Relaxed structures from a DFT study of Ti on Ga's site next to a vacancy of Ga in Ga2O3 (C2/m)

They can include metastable forms and reference structures, such as a clean host or a free molecule. Learned potentials proposed many of the starting structures, and made any amorphous part.

A periodic cell (Ga66O102Ti, charge +1, net moment 1 μB), relaxed in HSE06:
169
Lattice="-3.3664 -4.563 -11.2802 -1.3865 -12.168 5.6401 -10.8923 6.084 -5.6401" pbc="T T T"
Ga -13.534 -1.435 -15.26
O -13.123 -4.574 -13.491
O -13.124 -1.508 -13.481
O -13.088 1.516 -13.448
Ga -10.197 -3.053 -12.938
Ga -10.203 0 -12.949
O -9.193 -4.562 -12.654
O -9.222 -1.521 -12.658
Ga -13.457 -6.092 -12.329
Ga -13.439 -3.054 -12.343
Ga -13.461 -0.041 -12.272
O -11.548 -6.085 -11.659
O -11.558 -3.039 -11.653
O -11.563 0.026 -11.664
O -5.31 -4.582 -11.497
O -13.56 -7.606 -10.924
O -7.482 -6.071 -10.912
O -13.61 -4.574 -10.922
O -7.487 -3.059 -10.923
O -13.604 -1.521 -10.906
Ga -11.762 -10.654 -10.224
Ga -11.698 -7.602 -10.24
Ga -5.677 -6.087 -10.152
Ga -11.729 -4.566 -10.248
Ga -5.667 -3.039 -10.215
Ga -11.713 -1.527 -10.226
Ga -11.714 1.517 -10.219
O -3.688 -6.023 -9.967
O -9.799 -7.614 -9.911
O -9.821 -4.562 -9.911
O -9.804 -1.515 -9.924
O -9.802 1.524 -9.926
Ga -8.809 -9.138 -9.623
Ga -8.839 -6.08 -9.623
Ga -8.837 -3.045 -9.623
Ga -8.811 0.004 -9.624
O -12.063 -12.167 -9.084
O -12.064 -9.132 -9.089
O -12.048 -6.086 -9.084
O -12.053 -3.044 -9.079
O -5.89 -1.529 -9.069
O -12.044 0.001 -9.077
O -12.025 3.068 -9.089
O -5.92 -7.611 -9.046
O -5.961 -4.541 -9.021
O -8.351 -12.166 -7.853
O -8.361 -6.079 -7.853
O -8.352 -9.129 -7.847
O -8.37 -3.033 -7.85
O -8.368 0.013 -7.846
Ga -5.508 -13.741 -7.285
Ga -5.441 -10.672 -7.294
Ga -11.573 -9.127 -7.324
Ga -5.441 -7.62 -7.276
Ga -11.578 -6.079 -7.318
Ga -5.458 -4.566 -7.271
Ga -11.584 -3.026 -7.31
Ga -5.451 -1.52 -7.29
Ga -11.582 0.039 -7.299
Ga -11.618 3.131 -7.306
O -4.444 -3.05 -7.057
O -4.486 -12.217 -7.01
O -10.6 -10.649 -7.017
O -4.46 -9.141 -6.997
O -10.601 -7.605 -7.01
O -4.453 -6.081 -7.027
O -10.61 -4.553 -6.99
O -10.61 -1.499 -7.017
O -10.622 1.584 -7.027
O -10.569 4.625 -6.958
Ga -8.704 -13.678 -6.697
Ga -8.681 -10.65 -6.688
Ga -8.678 -7.606 -6.697
Ga -8.687 -4.557 -6.693
Ga -8.697 -1.511 -6.69
Ga -8.711 1.532 -6.681
Ga -2.572 -3.016 -6.633
O -6.842 -13.687 -6.002
O -6.79 -10.655 -6
O -12.941 -9.14 -6.036
O -6.793 -7.603 -5.998
O -12.934 -6.097 -6.039
O -6.802 -4.558 -5.99
O -6.802 -1.524 -6.008
O -6.803 1.525 -6.006
Ti -10.892 5.891 -5.642
O -8.852 -12.166 -5.273
O -8.844 -9.123 -5.281
O -8.845 -6.082 -5.291
O -8.859 -3.042 -5.276
O -2.707 -1.504 -5.26
O -8.859 0.01 -5.282
O -8.838 3.057 -5.288
O -2.716 -4.55 -5.249
Ga -13.071 -7.633 -4.653
Ga -6.942 -12.173 -4.601
Ga -6.954 -9.132 -4.589
Ga -6.96 -6.086 -4.585
Ga -6.968 -3.04 -4.587
Ga -6.968 0.003 -4.595
Ga -6.963 3.034 -4.591
O -5.024 -15.219 -4.539
O -5.021 -12.217 -4.265
O -5.04 -9.139 -4.262
O -11.19 -7.596 -4.261
O -5.04 -6.09 -4.276
O -5.042 -3.04 -4.287
O -11.184 -1.501 -4.279
O -5.049 0.002 -4.268
O -11.163 1.582 -4.263
O -11.209 -4.566 -4.221
Ga -4 -13.745 -3.999
Ga -4.064 -10.673 -3.984
Ga -10.197 -9.13 -4.005
Ga -4.061 -7.615 -3.968
Ga -10.189 -6.078 -4.012
Ga -4.067 -4.565 -3.962
Ga -10.209 -3.027 -3.994
Ga -4.072 -1.519 -3.966
Ga -10.207 0.036 -3.987
O -7.277 -10.659 -3.436
O -7.283 -7.609 -3.428
O -7.282 -4.562 -3.427
O -7.294 -1.52 -3.436
O -7.302 1.519 -3.431
O -9.686 -6.065 -2.263
O -3.633 -13.718 -2.212
O -3.603 -10.647 -2.205
O -9.72 -9.134 -2.235
O -3.59 -7.603 -2.198
O -3.589 -4.558 -2.198
O -9.764 -3.052 -2.216
O -3.582 -1.517 -2.199
O -3.586 1.52 -2.201
Ga -6.843 -10.648 -1.656
Ga -6.801 -7.602 -1.658
Ga -6.805 -4.566 -1.657
Ga -6.825 -1.512 -1.661
O -5.852 -12.169 -1.361
O -5.841 -9.134 -1.357
O -5.82 -6.083 -1.368
O -5.837 -3.036 -1.372
Ga -3.939 -12.165 -1.068
Ga -3.932 -9.12 -1.052
Ga -9.965 -7.611 -1.129
O -12.011 -4.572 -1.109
Ga -9.979 -4.562 -1.073
Ga -3.881 -0.001 -1.062
Ga -3.912 -6.078 -1.034
Ga -3.928 -3.042 -1.039
O -2.041 -9.126 -0.368
O -8.16 -7.593 -0.37
O -2.032 -6.071 -0.357
O -8.16 -4.582 -0.363
O -2.053 -3.024 -0.355
O -10.336 -6.104 0.212
O -4.086 -10.672 0.384
O -4.085 -7.611 0.376
O -4.088 -4.559 0.372
Ga -2.192 -10.608 0.987
Ga -2.182 -4.55 1.044
Ga -2.204 -7.59 1.066
O -6.435 -9.126 1.373
O -6.449 -6.084 1.367
Ga -5.452 -10.645 1.667
Ga -5.454 -7.597 1.653
O -2.562 -12.165 2.161
O -2.513 -9.144 2.213
O -2.522 -6.071 2.209

A periodic cell (Ga66O102Ti, net moment 2 μB), relaxed in HSE06:
169
Lattice="-3.3664 -4.563 -11.2802 -1.3865 -12.168 5.6401 -10.8923 6.084 -5.6401" pbc="T T T"
Ga -13.567 -1.392 -15.276
O -13.124 -4.573 -13.49
O -13.138 -1.505 -13.491
O -13.042 1.515 -13.416
Ga -10.18 -3.053 -12.934
Ga -10.2 -0.004 -12.947
O -9.21 -1.519 -12.651
O -9.182 -4.563 -12.645
Ga -13.439 -3.053 -12.352
Ga -13.461 -6.099 -12.323
Ga -13.464 -0.045 -12.275
O -11.55 -6.082 -11.656
O -11.554 -3.037 -11.657
O -11.561 0.019 -11.659
O -5.326 -4.562 -11.506
O -13.592 -7.614 -10.922
O -7.47 -6.079 -10.911
O -13.607 -4.575 -10.923
O -7.469 -3.046 -10.914
O -13.604 -1.524 -10.906
Ga -11.795 -10.649 -10.233
Ga -11.722 -7.606 -10.246
Ga -5.636 -6.081 -10.158
Ga -11.723 -4.566 -10.249
Ga -5.637 -3.044 -10.16
Ga -11.708 -1.523 -10.229
Ga -11.714 1.524 -10.207
O -3.699 -5.991 -9.987
O -9.808 -7.607 -9.912
O -9.812 -4.56 -9.912
O -9.798 -1.516 -9.92
O -9.797 1.521 -9.924
Ga -8.826 -9.135 -9.626
Ga -8.827 -6.082 -9.627
Ga -8.821 -3.044 -9.624
Ga -8.802 0.003 -9.622
O -12.06 -12.168 -9.079
O -12.065 -9.128 -9.085
O -12.047 -6.083 -9.085
O -12.049 -3.041 -9.082
O -5.928 -1.512 -9.051
O -12.042 0.003 -9.073
O -12.013 3.073 -9.073
O -5.922 -7.614 -9.048
O -6.024 -4.562 -9.006
O -8.356 -12.164 -7.854
O -8.373 -6.084 -7.85
O -8.362 -9.13 -7.849
O -8.375 -3.029 -7.845
O -8.372 0.017 -7.841
Ga -5.436 -10.695 -7.295
Ga -11.58 -9.129 -7.321
Ga -5.44 -7.629 -7.283
Ga -11.576 -6.078 -7.32
Ga -5.459 -4.57 -7.279
Ga -11.583 -3.02 -7.311
Ga -5.452 -1.516 -7.283
Ga -11.585 0.053 -7.293
Ga -11.59 3.175 -7.283
O -4.478 -12.237 -7.018
O -10.603 -10.649 -7.012
O -4.463 -9.154 -6.997
O -10.605 -7.607 -7.006
O -4.457 -6.086 -7.021
O -10.608 -4.549 -7.003
O -4.461 -3.05 -7.018
O -10.613 -1.49 -7.016
O -10.622 1.594 -7.022
O -10.56 4.656 -6.935
Ga -8.676 -13.684 -6.689
Ga -8.682 -10.652 -6.688
Ga -8.681 -7.608 -6.695
Ga -8.686 -4.558 -6.693
Ga -8.698 -1.506 -6.686
Ga -8.714 1.54 -6.674
Ga -2.58 -3.011 -6.637
O -6.806 -13.696 -6.003
O -6.787 -10.658 -6.004
O -12.941 -9.141 -6.026
O -6.792 -7.61 -6.002
O -12.932 -6.095 -6.039
O -6.802 -4.56 -5.989
O -6.803 -1.518 -6.001
O -6.803 1.522 -6.005
O -8.844 -12.167 -5.276
O -8.843 -9.127 -5.279
O -8.844 -6.085 -5.292
O -8.854 -3.036 -5.278
O -2.705 -1.504 -5.255
O -8.859 0.012 -5.276
O -8.841 3.05 -5.278
O -2.715 -4.551 -5.242
Ga -6.932 -12.185 -4.606
Ga -6.948 -9.139 -4.594
Ga -13.067 -7.635 -4.643
Ga -6.961 -6.087 -4.587
Ga -6.965 -3.038 -4.585
Ga -6.965 0.006 -4.592
Ga -6.971 3.039 -4.591
O -5.086 -15.302 -4.346
O -5.024 -12.239 -4.258
O -5.033 -9.155 -4.264
O -11.185 -7.595 -4.262
O -5.039 -6.096 -4.277
O -11.189 -4.559 -4.26
O -5.041 -3.038 -4.274
O -11.183 -1.492 -4.283
O -5.044 0.004 -4.268
O -11.169 1.591 -4.262
Ga -4.056 -13.821 -3.998
Ga -4.061 -10.699 -3.987
Ga -10.195 -9.129 -3.997
Ga -4.063 -7.626 -3.969
Ga -10.187 -6.075 -4.001
Ga -4.07 -4.568 -3.96
Ga -10.207 -3.016 -3.997
Ga -4.067 -1.517 -3.959
Ga -10.21 0.05 -3.985
O -7.274 -10.663 -3.439
O -7.271 -7.616 -3.435
O -7.274 -4.561 -3.43
O -7.284 -1.515 -3.432
O -7.29 1.519 -3.426
O -9.622 -6.083 -2.275
O -3.633 -13.718 -2.208
O -3.604 -10.648 -2.207
O -9.718 -9.133 -2.229
O -3.598 -7.605 -2.198
O -3.6 -4.563 -2.195
O -9.724 -3.032 -2.232
O -3.582 -1.518 -2.195
O -3.587 1.522 -2.201
Ga -6.844 -10.649 -1.658
Ga -6.825 -7.601 -1.656
Ga -6.819 -4.563 -1.653
Ga -6.82 -1.51 -1.654
O -5.85 -12.167 -1.356
O -5.849 -9.13 -1.36
O -5.835 -6.085 -1.368
O -5.839 -3.038 -1.368
O -11.948 -4.654 -1.294
Ga -3.932 -12.169 -1.073
Ga -3.938 -9.123 -1.051
Ga -10.01 -7.601 -1.12
Ga -10.01 -4.564 -1.123
Ga -3.924 -6.079 -1.031
Ga -3.924 -3.04 -1.034
Ga -3.852 0.004 -1.048
O -2.042 -9.121 -0.374
O -8.177 -7.6 -0.366
O -2.039 -6.071 -0.357
O -8.177 -4.567 -0.369
O -2.054 -3.031 -0.358
Ti -0.001 0.001 0
O -10.32 -6.084 0.225
O -4.085 -10.665 0.379
O -4.093 -7.609 0.377
O -4.097 -4.564 0.376
Ga -2.182 -10.6 0.995
Ga -2.185 -4.547 1.043
Ga -2.208 -7.593 1.072
O -6.437 -9.127 1.371
O -6.465 -6.082 1.364
Ga -5.447 -10.642 1.667
Ga -5.466 -7.593 1.654
O -2.605 -12.161 2.136
O -2.508 -9.141 2.21
O -2.523 -6.073 2.21
Ga -2.079 -9.253 3.996

A periodic cell (Ga66O102Ti, charge -2), relaxed in HSE06:
169
Lattice="-3.3664 -4.563 -11.2802 -1.3865 -12.168 5.6401 -10.8923 6.084 -5.6401" pbc="T T T"
Ga -13.587 1.515 -15.263
O -13.123 -4.554 -13.505
O -13.127 -1.511 -13.497
O -13.13 1.512 -13.484
Ga -10.193 -3.006 -12.943
Ga -10.196 0.078 -12.932
O -9.229 -4.525 -12.618
O -9.234 -1.469 -12.643
Ga -13.458 -6.088 -12.369
Ga -13.458 -3.032 -12.349
Ga -13.445 0.003 -12.316
O -11.593 -6.078 -11.709
O -11.566 -3.03 -11.669
O -5.377 -4.492 -11.627
O -11.544 0.004 -11.642
O -7.367 -6.08 -11.041
O -13.63 -7.599 -10.95
O -13.631 -4.557 -10.948
O -7.475 -3.042 -10.893
O -13.603 -1.517 -10.92
Ga -11.764 -7.622 -10.302
Ga -11.758 -4.538 -10.306
Ga -11.717 -10.619 -10.21
Ga -5.679 -6.078 -10.21
Ga -5.579 -3.048 -10.236
Ga -11.7 -1.538 -10.218
Ga -11.696 1.524 -10.246
O -9.796 -10.557 -9.891
O -3.702 -6.076 -9.913
O -9.786 -1.615 -9.894
O -9.779 1.469 -9.917
O -9.907 -7.531 -9.785
O -9.904 -4.641 -9.79
Ga -8.809 -8.978 -9.595
Ga -8.807 -3.197 -9.596
Ga -8.817 -0.077 -9.628
O -12.05 -12.139 -9.067
O -12.122 -9.108 -9.084
O -5.89 -7.623 -9.067
O -11.977 -6.079 -9.136
O -5.903 -4.548 -9.053
O -12.118 -3.051 -9.087
O -5.883 -1.511 -9.077
O -12.028 -0.016 -9.076
O -12.003 3.035 -9.097
Ti -10.2 -6.084 -8.46
O -8.35 -0.028 -7.853
O -8.372 -12.152 -7.844
O -8.282 -9.117 -7.833
O -8.423 -6.088 -7.784
O -8.277 -3.059 -7.836
Ga -5.466 -10.654 -7.314
Ga -11.593 -8.971 -7.324
Ga -5.454 -7.609 -7.299
Ga -5.447 -4.562 -7.29
Ga -11.591 -3.19 -7.325
Ga -5.426 -1.515 -7.297
Ga -11.574 -0.069 -7.297
Ga -11.578 3.001 -7.316
O -10.495 -7.526 -7.13
O -10.492 -4.636 -7.134
O -4.477 -12.177 -7.033
O -10.614 -10.553 -7.026
O -4.475 -9.135 -7.01
O -4.471 -6.09 -6.991
O -4.462 -3.047 -7.008
O -10.604 -1.61 -7.028
O -10.585 1.469 -7.025
O -10.598 4.532 -7.001
Ga -8.704 -13.691 -6.674
Ga -8.7 -10.629 -6.702
Ga -2.542 -3.036 -6.684
Ga -8.683 -1.549 -6.71
Ga -8.679 1.5 -6.694
Ga -8.642 -7.629 -6.613
Ga -8.636 -4.545 -6.619
O -6.803 -13.675 -6.016
O -6.796 -10.651 -6
O -12.924 -9.125 -6.027
O -6.768 -7.61 -5.972
O -6.77 -4.568 -5.97
O -6.783 -1.515 -6.002
O -6.793 1.521 -6.011
O -13.032 -6.087 -5.879
O -8.856 -12.172 -5.278
O -8.834 -9.138 -5.251
O -2.704 -4.577 -5.264
O -8.828 -3.038 -5.258
O -2.744 -1.591 -5.293
O -8.841 -0.009 -5.283
O -8.853 3.043 -5.269
O -8.807 -6.09 -5.211
Ga -6.955 -12.17 -4.604
Ga -6.941 -9.136 -4.571
Ga -13.106 -7.559 -4.632
Ga -6.942 -6.08 -4.551
Ga -6.943 -3.024 -4.564
Ga -6.951 0.006 -4.593
Ga -6.967 3.064 -4.586
O -5.046 -15.205 -4.272
O -5.036 -12.162 -4.289
O -5.032 -9.117 -4.269
O -11.171 -7.642 -4.302
O -11.176 -4.567 -4.307
O -5.049 -3.041 -4.268
O -11.173 -1.522 -4.288
O -5.048 0.031 -4.279
O -11.178 1.518 -4.279
O -5.031 -6.075 -4.247
Ga -4.06 -13.69 -3.99
Ga -4.054 -10.642 -3.981
Ga -10.207 -9.162 -3.977
Ga -4.041 -7.598 -3.966
Ga -10.227 -6.104 -4.019
Ga -4.043 -4.546 -3.96
Ga -10.21 -3.053 -3.998
Ga -4.064 -1.503 -4.011
Ga -10.195 0.002 -4
Ga -10.23 3.061 -3.996
O -7.272 -10.656 -3.423
O -7.276 -7.614 -3.415
O -7.282 -4.551 -3.412
O -7.266 -1.503 -3.415
O -7.293 1.539 -3.437
O -3.584 -1.509 -2.267
O -3.605 -13.704 -2.227
O -3.617 -10.629 -2.213
O -9.741 -9.143 -2.203
O -3.62 -7.593 -2.188
O -9.767 -6.101 -2.225
O -3.619 -4.542 -2.182
O -9.752 -3.054 -2.228
O -3.643 1.528 -2.183
Ga -6.803 -10.665 -1.643
Ga -6.839 -7.607 -1.639
Ga -6.824 -4.551 -1.642
Ga -6.806 -1.501 -1.621
O -5.806 -12.175 -1.367
O -5.856 -9.122 -1.361
O -5.86 -6.083 -1.352
O -11.984 -4.563 -1.372
O -5.857 -3.037 -1.333
Ga -3.828 -12.174 -1.07
Ga -10.09 -4.58 -1.076
Ga -3.936 -9.127 -1.026
Ga -10.082 -7.611 -1.047
Ga -3.94 -6.061 -1.027
Ga -3.921 -2.976 -1.007
Ga -3.927 -0.045 -1.008
O -2.034 -9.135 -0.384
O -8.192 -7.595 -0.357
O -2.037 -6.106 -0.372
O -8.205 -4.566 -0.382
O -1.999 -3.118 -0.377
O -4.142 -10.57 0.377
O -4.104 -7.583 0.372
O -10.25 -6.089 0.362
O -4.107 -4.554 0.384
Ga -2.22 -10.712 1.008
Ga -2.2 -7.627 1.027
Ga -2.205 -4.561 1.026
O -6.448 -9.074 1.385
Ga -5.455 -10.606 1.676
Ga -5.459 -7.536 1.657
O -2.522 -9.147 2.182
O -2.521 -6.096 2.188
O -2.556 -12.179 2.267
Ga -2.077 -12.185 4.011
Ga -2.098 -9.143 3.96

A periodic cell (Ga66O102Ti, net moment 2 μB), relaxed in DD-r2SCAN (26.5% exact exchange):
169
Lattice="-3.3153 -4.5262 -11.2031 -1.3831 -12.0698 5.6015 -10.7797 6.0349 -5.6015" pbc="T T T"
Ga -13.406 -1.381 -15.17
O -12.969 -4.537 -13.397
O -12.982 -1.495 -13.398
O -12.894 1.503 -13.339
Ga -10.084 -0.005 -12.857
Ga -10.065 -3.03 -12.845
O -9.069 -4.528 -12.56
O -9.099 -1.508 -12.565
Ga -13.289 -3.029 -12.265
Ga -13.31 -6.05 -12.238
Ga -13.315 -0.045 -12.194
O -11.418 -6.033 -11.571
O -11.421 -3.013 -11.573
O -11.431 0.019 -11.577
O -5.263 -4.526 -11.431
O -13.447 -7.554 -10.85
O -13.463 -4.539 -10.851
O -7.385 -6.032 -10.84
O -7.385 -3.02 -10.843
O -13.46 -1.514 -10.836
Ga -11.671 -10.564 -10.159
Ga -11.594 -7.544 -10.174
Ga -11.596 -4.53 -10.178
Ga -11.583 -1.511 -10.16
Ga -5.571 -6.036 -10.089
Ga -5.571 -3.017 -10.092
Ga -11.588 1.51 -10.141
O -3.651 -5.946 -9.913
O -9.69 1.508 -9.854
O -9.7 -7.546 -9.841
O -9.705 -4.524 -9.84
O -9.691 -1.503 -9.849
Ga -8.722 -9.063 -9.56
Ga -8.723 -6.033 -9.56
Ga -8.718 -3.019 -9.558
Ga -8.697 0.003 -9.556
O -11.937 -12.072 -9.014
O -11.941 -9.052 -9.02
O -5.861 -7.554 -8.986
O -11.926 -6.034 -9.019
O -11.928 -3.017 -9.019
O -5.866 -1.499 -8.988
O -11.923 0.002 -9.012
O -11.895 3.044 -9.012
O -5.959 -4.526 -8.947
O -8.257 -12.067 -7.801
O -8.263 -9.057 -7.795
O -8.273 -6.035 -7.796
O -8.276 -3.005 -7.791
O -8.272 0.016 -7.787
Ga -11.461 -9.054 -7.269
Ga -11.46 -6.028 -7.266
Ga -11.467 -2.995 -7.261
Ga -5.377 -10.611 -7.246
Ga -5.381 -7.569 -7.234
Ga -5.4 -4.534 -7.232
Ga -5.393 -1.504 -7.233
Ga -11.469 0.054 -7.245
Ga -11.475 3.15 -7.235
O -4.422 -12.14 -6.972
O -10.488 -10.564 -6.965
O -4.407 -9.081 -6.951
O -10.491 -7.545 -6.957
O -4.402 -6.038 -6.977
O -10.494 -4.512 -6.955
O -4.405 -3.026 -6.975
O -10.499 -1.477 -6.97
O -10.509 1.582 -6.978
O -10.445 4.615 -6.891
Ga -8.581 -13.575 -6.643
Ga -8.586 -10.567 -6.642
Ga -8.586 -7.547 -6.648
Ga -8.591 -4.521 -6.646
Ga -2.542 -2.987 -6.594
Ga -8.604 -1.495 -6.64
Ga -8.619 1.526 -6.628
O -6.729 -13.587 -5.957
O -6.71 -10.573 -5.959
O -12.808 -9.069 -5.982
O -6.715 -7.549 -5.957
O -12.796 -6.046 -5.986
O -6.727 -1.507 -5.956
O -6.726 1.508 -5.959
O -6.725 -4.525 -5.946
O -8.754 -6.037 -5.256
O -8.753 -12.069 -5.243
O -8.752 -9.054 -5.246
O -2.684 -4.516 -5.217
O -8.764 -3.012 -5.245
O -2.672 -1.492 -5.22
O -8.77 0.011 -5.243
O -8.751 3.025 -5.245
Ga -6.86 -12.087 -4.574
Ga -6.876 -9.067 -4.562
Ga -12.938 -7.575 -4.608
Ga -6.888 -6.04 -4.556
Ga -6.893 -3.014 -4.555
Ga -6.893 0.005 -4.56
Ga -6.898 3.014 -4.559
O -5.035 -15.176 -4.311
O -11.073 -1.48 -4.251
O -4.97 -12.143 -4.225
O -4.98 -9.084 -4.232
O -11.074 -7.536 -4.228
O -4.985 -6.049 -4.247
O -11.078 -4.523 -4.225
O -4.988 -3.016 -4.245
O -4.991 0.002 -4.237
O -11.058 1.579 -4.23
Ga -4.004 -13.711 -3.967
Ga -4.011 -10.615 -3.957
Ga -10.086 -9.057 -3.969
Ga -10.079 -6.027 -3.97
Ga -10.099 -2.992 -3.969
Ga -10.103 0.05 -3.956
Ga -4.013 -7.567 -3.941
Ga -4.02 -4.533 -3.936
Ga -4.019 -1.507 -3.933
O -7.207 -10.578 -3.415
O -7.203 -7.557 -3.411
O -7.206 -4.526 -3.406
O -7.216 -1.504 -3.407
O -7.223 1.505 -3.401
O -9.52 -6.035 -2.255
O -3.584 -13.605 -2.191
O -3.557 -10.563 -2.19
O -9.613 -9.062 -2.214
O -3.551 -7.544 -2.183
O -3.554 -4.527 -2.183
O -9.619 -3.007 -2.217
O -3.539 -1.509 -2.182
O -3.543 1.51 -2.189
Ga -6.782 -10.564 -1.647
Ga -6.762 -7.542 -1.644
Ga -6.757 -4.528 -1.642
Ga -6.757 -1.499 -1.642
O -5.788 -9.059 -1.353
O -5.775 -6.038 -1.362
O -5.78 -3.015 -1.362
O -5.79 -12.069 -1.348
O -11.828 -4.615 -1.289
Ga -3.892 -12.071 -1.061
Ga -9.908 -7.544 -1.11
Ga -9.908 -4.526 -1.113
Ga -3.897 -9.05 -1.042
Ga -3.883 -6.031 -1.025
Ga -3.885 -3.017 -1.028
Ga -3.809 0.002 -1.044
O -2.02 -9.047 -0.366
O -8.095 -7.542 -0.359
O -2.017 -6.022 -0.352
O -8.095 -4.529 -0.362
O -2.033 -3.008 -0.352
Ti -0.001 0 0
O -10.216 -6.036 0.229
O -4.048 -10.58 0.375
O -4.058 -7.548 0.371
O -4.062 -4.529 0.369
Ga -2.165 -10.516 0.992
Ga -2.169 -4.511 1.036
Ga -2.191 -7.532 1.062
O -6.381 -9.053 1.363
O -6.411 -6.033 1.358
Ga -5.414 -7.531 1.642
Ga -5.395 -10.556 1.654
O -2.586 -12.065 2.136
O -2.498 -9.066 2.196
O -2.51 -6.024 2.195
Ga -2.073 -9.181 3.967

A periodic cell (Ga66O102Ti, charge -2), relaxed in DD-r2SCAN (26.5% exact exchange):
169
Lattice="-3.3153 -4.5262 -11.2031 -1.3831 -12.0698 5.6015 -10.7797 6.0349 -5.6015" pbc="T T T"
Ga -13.429 1.503 -15.16
O -12.969 -4.517 -13.414
O -12.973 -1.5 -13.407
O -12.975 1.498 -13.393
Ga -10.079 -2.979 -12.855
Ga -10.082 0.079 -12.845
O -9.123 -1.456 -12.559
O -9.117 -4.486 -12.537
Ga -13.31 -6.039 -12.285
Ga -13.309 -3.007 -12.266
Ga -13.294 0.002 -12.233
O -11.462 -6.03 -11.625
O -11.435 -3.006 -11.586
O -11.412 0.001 -11.56
O -5.307 -4.459 -11.545
O -7.29 -6.03 -10.961
O -13.488 -7.54 -10.88
O -13.488 -4.522 -10.879
O -7.388 -3.015 -10.822
O -13.458 -1.505 -10.85
Ga -11.641 -7.561 -10.233
Ga -11.635 -4.502 -10.238
Ga -5.51 -3.022 -10.165
Ga -11.573 -1.527 -10.15
Ga -11.569 1.511 -10.176
Ga -11.59 -10.534 -10.142
Ga -5.613 -6.029 -10.137
O -9.687 -10.471 -9.821
O -3.654 -6.027 -9.843
O -9.678 -1.604 -9.824
O -9.672 1.455 -9.846
O -9.8 -7.473 -9.721
O -9.796 -4.602 -9.725
Ga -8.713 -0.079 -9.56
Ga -8.701 -8.904 -9.529
Ga -8.699 -3.174 -9.53
O -11.862 -6.031 -9.074
O -11.927 -12.042 -9.005
O -11.999 -9.035 -9.022
O -5.826 -7.563 -9.003
O -5.838 -4.509 -8.989
O -11.995 -3.027 -9.026
O -5.819 -1.498 -9.012
O -11.907 -0.016 -9.014
O -11.884 3.01 -9.034
Ti -10.089 -6.035 -8.402
O -8.271 -12.053 -7.79
O -8.183 -9.043 -7.778
O -8.178 -3.034 -7.782
O -8.251 -0.027 -7.799
O -8.316 -6.039 -7.73
Ga -5.408 -10.569 -7.263
Ga -11.479 -8.896 -7.274
Ga -11.476 -3.166 -7.275
Ga -11.465 2.977 -7.266
Ga -5.394 -7.548 -7.249
Ga -5.387 -4.526 -7.239
Ga -5.365 -1.503 -7.246
Ga -11.457 -0.069 -7.247
O -10.381 -7.468 -7.078
O -10.378 -4.596 -7.082
O -4.422 -12.08 -6.989
O -10.5 -10.465 -6.98
O -4.419 -9.062 -6.965
O -4.405 -3.023 -6.961
O -10.491 -1.599 -6.983
O -10.473 1.458 -6.979
O -10.485 4.495 -6.957
O -4.414 -6.041 -6.945
Ga -8.605 -10.543 -6.653
Ga -8.588 -1.536 -6.662
Ga -8.608 -13.581 -6.628
Ga -8.543 -7.568 -6.565
Ga -8.537 -4.508 -6.571
Ga -2.505 -3.013 -6.638
Ga -8.585 1.488 -6.647
O -6.726 -13.564 -5.97
O -6.72 -10.565 -5.954
O -12.79 -9.055 -5.981
O -6.705 -1.502 -5.956
O -6.716 1.509 -5.965
O -6.69 -7.548 -5.925
O -6.69 -4.53 -5.923
O -12.888 -6.039 -5.842
O -2.708 -1.576 -5.259
O -8.751 -0.01 -5.251
O -8.765 -12.071 -5.244
O -8.743 -9.064 -5.217
O -8.716 -6.04 -5.179
O -2.672 -4.541 -5.232
O -8.736 -3.013 -5.225
O -8.764 3.017 -5.237
Ga -6.883 -12.072 -4.571
Ga -12.974 -7.5 -4.603
Ga -6.879 0.006 -4.56
Ga -6.894 3.038 -4.555
Ga -6.869 -9.063 -4.538
Ga -6.868 -6.031 -4.519
Ga -6.869 -2.999 -4.531
O -4.984 -12.063 -4.257
O -11.061 -7.584 -4.266
O -11.065 -4.53 -4.272
O -11.063 -1.51 -4.256
O -4.993 -15.082 -4.241
O -4.979 -9.043 -4.237
O -4.976 -6.025 -4.214
O -4.993 -3.014 -4.234
O -4.994 0.031 -4.246
O -11.067 1.505 -4.247
Ga -4.011 -13.579 -3.963
Ga -4.004 -10.556 -3.954
Ga -10.121 -6.056 -3.993
Ga -10.101 -3.028 -3.97
Ga -4.01 -1.489 -3.98
Ga -10.087 0.001 -3.973
Ga -10.124 3.036 -3.97
Ga -10.098 -9.09 -3.949
Ga -3.99 -7.536 -3.939
Ga -3.992 -4.508 -3.931
O -7.205 -10.57 -3.397
O -7.209 -7.553 -3.39
O -7.214 -4.514 -3.388
O -7.199 -1.49 -3.389
O -7.226 1.526 -3.413
O -3.56 -13.595 -2.213
O -3.572 -10.541 -2.199
O -9.636 -9.07 -2.187
O -3.573 -7.531 -2.174
O -9.663 -6.053 -2.212
O -3.571 -4.505 -2.167
O -9.649 -3.03 -2.213
O -3.538 -1.497 -2.247
O -3.595 1.516 -2.168
Ga -6.739 -10.58 -1.63
Ga -6.775 -7.545 -1.627
Ga -6.762 -4.516 -1.631
Ga -6.741 -1.488 -1.608
O -5.743 -12.077 -1.359
O -5.795 -9.048 -1.353
O -11.87 -4.53 -1.366
O -5.799 -6.034 -1.345
O -5.797 -3.014 -1.329
Ga -3.785 -12.075 -1.065
Ga -9.993 -4.545 -1.069
Ga -3.895 -9.053 -1.019
Ga -9.984 -7.55 -1.04
Ga -3.899 -6.012 -1.02
Ga -3.884 -2.953 -0.997
Ga -3.889 -0.044 -0.998
O -2.012 -9.06 -0.377
O -8.112 -7.533 -0.35
O -2.015 -6.055 -0.366
O -8.126 -4.531 -0.376
O -1.98 -3.089 -0.368
O -4.103 -10.49 0.369
O -4.068 -7.523 0.366
O -10.157 -6.041 0.355
O -4.071 -4.519 0.378
Ga -2.199 -10.625 0.998
Ga -2.184 -7.566 1.021
Ga -2.187 -4.525 1.02
O -6.389 -9.002 1.378
Ga -5.405 -7.475 1.647
Ga -5.398 -10.521 1.665
O -2.545 -12.081 2.248
O -2.512 -9.074 2.168
O -2.51 -6.048 2.174
Ga -2.091 -9.071 3.932
Ga -2.072 -12.09 3.981
